Calculated properties

1. monoclinic P21/c HfO$_2$ with 6.25% cation-site Gd doping and 1.56% of O sites vacant for charge compensation, in-plane cell vectors of the polar phase's (111) plane scaled by +2% biaxial strain, own orientation of lowest energy, one special quasi-random Hf$_{30}$Gd$_2$O$_{63}$ cell: DFT (LDA) (remark: not checked against measurements) smallest pseudocubic lattice constant 4.921 Å, intermediate edge length of the pseudocubic cell 5.072 Å, largest of the three pseudocubic cell lengths 5.271 Å
2. monoclinic (P21/c) HfO2 with Sr on 3.12% of the cation sites and compensating vacancies on 1.56% of the O sites, clamped to the polar phase's (111) plane at +2% biaxial strain, in its own lowest orientation, one quasi-random Hf31SrO63 cell: DFT (PBEsol) (remark: not checked against measurements) smallest pseudocubic lattice constant 4.941 Å, intermediate edge length of the pseudocubic cell 5.113 Å, largest of the three pseudocubic cell lengths 5.310 Å